According to r2SCAN, Br trapped at a vacancy of Co in CoAl (space group Pm-3m) (Br next to 8 Al and 6 Co) (remark: run without spin, though r2SCAN would give the crystal moments; rough, from a coarse k-mesh) has a relaxation volume of 13.7 Å³. According to RPBE//rev-vdW-DF2, the loss of CH₃ from adsorbed Al(acac)(CH₃), giving Al(acac)* and CH₃*, on Rh(100) (acac: acetylacetonate) has an E_a from the adsorbed reactant of 0.90 eV.